Computed values

Within rev-vdW-DF2, the reaction CoCp(CO)2* → Co(CO)2* + (Cp)* on Co(0001) (remark: this method missed its lab check; the path may rise further; only an estimate, as no saddle converged) is found to have an activation barrier from the adsorbed reactant of 1.23 eV and an energy of the transition state relative to the gas-phase reactant of -1.35 eV.
Within HSE06, missing O atom with 2 H atoms added, near the boundary of monoclinic HfO2(001) on amorphous SiO2 (2.5 Å from interface 1, on the monoclinic HfO2 side) (remark: one site in one model; a metastable level; this method missed its lab check) is found to have a transition level above valence band of monoclinic HfO2 (+2/+1) of 4.43 eV, a transition level above valence band of monoclinic HfO2 (+1/0) of 2.87 eV, a transition level above valence band of monoclinic HfO2 (0/-1) of 5.28 eV and a transition level above valence band of monoclinic HfO2 (-1/-2) of 5.11 eV.
One H2O molecule in glassy ZnSnO3 (at rest in the lowest-energy site of one cell, centered 1.18 Å from the nearest atom of the pristine glass, shortest contact H–O 1.39 Å) was studied in r2SCAN+rVV10 (remark: a learned potential made the glass; bonds of the glass change; for the intact gas, which may also react with the glass; the energy may include a settling of the glass), where its harmonic wavenumber of the guest with the glass held still (7th highest mode) equals 530 cm-1, its harmonic wavenumber of the guest with the glass held still (8th highest mode) equals 300 cm-1 and its harmonic wavenumber of the guest with the glass held still (9th highest mode) equals 260 cm-1.
Within r2SCAN+rVV10 on r2SCAN geometries, an extra Co atom in amorphous As2Se3 (charge +1, mean over cells) (remark: the same calculation in r2SCAN missed its lab check; a learned potential made the glass; the guest binds to a flaw of the glass in some cells; a lower path may be missing) is found to have a barrier to migrate 10 Å from its lowest site of 1.20 eV.
Within PBE0-D3(BJ)//ωB97X-D3(BJ), the gas-phase ion-pair formation e⁻ + SbMe2(OiPr) → SbMe2⁻ + OiPr⁺ (rearranged) + e⁻ (remark: not checked against measurements) is found to have a thermochemical threshold energy at 0 K of 7.75 eV.
An In atom (bonded to 6 O; 3.74 Å from the defect) at an O vacancy holding one H (charge -1; as H on metal; the missing O was bonded to 2 In, 1 Ga and 1 Zn; nearest metals Ga at 2.1 Å, In at 2.1 Å, Zn at 2.5 Å, In at 2.5 Å and In at 3.6 Å) in amorphous mixed oxide of indium, gallium and zinc in the atomic proportions 3:2:1 was studied in HSE06 on r2SCAN geometries (remark: such values missed their lab check, which had only other elements; a learned potential made the glass; metals trap two of the electrons, and in HSE06 such forms are almost never as stable as charge +1; includes a lasting rearrangement of the glass; the sign means little, as η is near 1), where its quadrupole coupling C_Q of ¹¹⁵In equals 151 MHz.
Within HSE06 on r2SCAN geometries, an O atom (bonded to 3 In and 1 Zn; 2.25 Å from the defect) at interstitial H (charge -1; as H on metal; nearest metals In at 1.7 Å, Zn at 1.8 Å, In at 2.1 Å, In at 3.3 Å and In at 3.4 Å) in amorphous In-Zn oxide (In:Zn = 2:1) (remark: such values missed their lab check; a learned potential made the glass; usually not the lowest form at this charge) is found to have a quadrupole coupling C_Q of ¹⁷O of 1.53 MHz.
Within r2SCAN+rVV10, non-polar orthorhombic (Pbcn) Hf0.5Zr0.5O2 with S on 1.56% of the anion sites (stress-free, one quasi-random Hf16Zr16O63S cell) (remark: not checked against measurements) is found to have an energy relative to the polar Pca21 phase of 68.6 meV per formula unit.
(Zn, Zr)-codoped w-GaN with Zn on 16.7% and Zr on 16.7% of cation sites (biaxially strained (0%) (0001) film, single Ga32Zn8Zr8N48 SQS, coherent polarization reversal through the layered hexagonal phase) was studied in LDA (remark: the same calculation in r2SCAN+rVV10 missed its lab check; real films switch at far lower fields), where its intrinsic coercive field from the path's steepest slope (forward) equals 30.7 MV/cm and its intrinsic coercive field from the path's steepest slope (backward) equals 30.6 MV/cm.
Within HSE06 on r2SCAN geometries, an O atom (bonded to 1 Ga and 3 Zn; 2.77 Å from the defect) at an O vacancy holding two H (charge 0; as two H on metals; the missing O was bonded to 2 Ga and 1 Zn; nearest metals Ga at 1.8 Å, Ga at 1.9 Å, Zn at 2.5 Å, Ga at 2.6 Å and Zn at 3.2 Å) in amorphous mixed oxide of indium, gallium and zinc in the atomic proportions 1:3:6 (remark: such values missed their lab check; a learned potential made the glass; the sign means little, as η is near 1) is found to have a quadrupole coupling C_Q of ¹⁷O of 3.76 MHz.
The (Sc(Hf) + Vac(O)) complex in polar orthorhombic hafnium dioxide (No. 29) (charge +2, spin 1/2, on the O site with 3 Hf at a mean 2.10 Å, about C1 symmetry, nucleus: O with 3 Hf at 2.03 to 2.26 Å, 2.54 Å from the atom with the most spin) was studied in HSE06 (remark: the electron may be partly the host's own), where its isotropic ¹⁷O hyperfine coupling a equals -16.9 MHz, its axial ¹⁷O hyperfine coupling b (A∥ = a + 2b) equals -18.5 MHz, its net spin on the atom (in its Voronoi cell) equals 0.107 electrons, its net s spin on the atom (in its PAW sphere) equals 0.003 electrons and its net p spin on the atom (in its PAW sphere) equals 0.096 electrons.
The reaction Ta-O + H2S → Ta-SH + H-O of one molecule with one Ta-O bond in amorphous Ta2O5 (at one 1.9 Å bond picked as typical, with the attacked Ta bonded to 6 O, and the leaving O to 2 Ta at an angle of 141° to the bond) was studied in r2SCAN+rVV10 (remark: this method missed its lab check on reaction energies; a learned potential made the glass; other bonds change too; the search is unsure in glasses with a metal; the attacked bond doesn't fully break), where its reaction energy (from the free gas and the empty glass, negative if favourable) equals 1.60 eV.
Within r2SCAN+rVV10//rev-vdW-DF2, Al(CH2CHCH2)* dissociation to Al* + CH2CHCH2* on the Al-terminated (10-11) surface of Ni2Al3 (remark: the same calculation in rev-vdW-DF2 missed its lab check) is found to have an activation barrier from the adsorbed reactant of 0.82 eV.
Hf on In's site next to interstitial O in InGaZnO4 (P2/m) (with its cations ordered, on the In site with 6 O neighbours at a mean 2.19 Å, net spin 1 μB at charge 0 and 0 μB at charge -1) was studied in DD-r2SCAN (remark: one charge is never the lowest (negative U)), where its mass-weighted displacement ΔQ between the charge states (0/-1) equals 3.52 amu^½ Å and its largest displacement of an atom between the charge states (0/-1) equals 0.23 Å.
Within HSE06, an N vacancy with added 2 H near the interface of Al2O3 on GaN(0001) (0.9 Å into the GaN from interface 2, the N face, (000-1), of GaN against Al2O3) (remark: one site in one model; the passivant doesn't stay bonded at the defect; includes a wider rearrangement of the stack; the defect moves or rebonds away from this site; an unsure charge correction; this method missed its lab check) is found to have a transition level above valence band of GaN (+5/+3) of 0.76 eV.
the aqueous oxidation of the Ge-Si bond of GeH2-Si on an edge of a ten-atom cage cut from silicon and capped with H, as on a (100) face, with Si elsewhere (a cluster model of SiGe) by H2O2 (with 3 extra water molecules treated explicitly, 1 mol L⁻¹ etchant, oxidation via a multistep mechanism) was studied in r2SCAN-D4/SMD//B3LYP-D4 (remark: this method missed its lab check; the change with temperature is unreliable; ωB97M-V's barriers for Ge and SiGe are far above those from measured etch rates), where its log10 of the Eyring rate per bond in s⁻¹ (80 °C, 1 mol/L of etchant) equals -2.2.